Computed values

B3LYP-D4/C-PCM with 12 explicit outer waters run on [Y(OH)3(H2O)4] in water, capped octahedral, singlet finished: mean bond length from Y to hydroxide = 2.272 Å, mean bond length from Y to water = 2.457 Å, mean number of hydrogen bonds donated to the outer waters = 9, mean number of hydrogen bonds accepted from the outer waters = 7.5